Calculated properties

compound  system  method  remark  log10 of the rate constant of crossing the barrier in s⁻¹ (from the adsorbed state, 25 °C)  log10 of the rate constant of crossing the barrier in s⁻¹ (from the adsorbed state, 250 °C)  log10 of the rate constant of crossing the barrier in s⁻¹ (from the adsorbed state, 600 °C)
β-Si3N4(0001) with 6.0 NH2 and 6.0 NH per nm²  etch step (*N)2(*NH)HfF + HF(g) + H2O(g) → (*N)2HfF2···*NH2 + H2O(g) (HF adding across the Hf-N back bond (to *NH), with H2O as the proton's relay; Hf in place of the reacting Si atom; the site also has a dative bond to *NH), 1.50 nm² cell  transition-state theory on HSE06-D3(BJ)//r²SCAN+rVV10  r2SCAN+rVV10 missed its lab check on barriers  2.8  7.3  9.7
α-quartz SiO₂(101̄0) with 7.6 × 10¹⁴ vicinal silanols cm⁻²  etch step (*O)SiF3 + HF(g) + NH3(g) → *OH + NH3(g) + SiF4(g) (HF breaking the last Si-O back bond, with NH3 as the proton's relay; once the site has reacted with 2 HF), simulation box with 1.31 nm² in-plane area  transition-state theory on rev-vdW-DF2//r²SCAN+rVV10  r2SCAN+rVV10 missed its lab check on barriers; a higher saddle may lie on the way; a proton is already shared or passed in the adsorbed state; the products lie above the transition state  -10.6  -0.6  4.8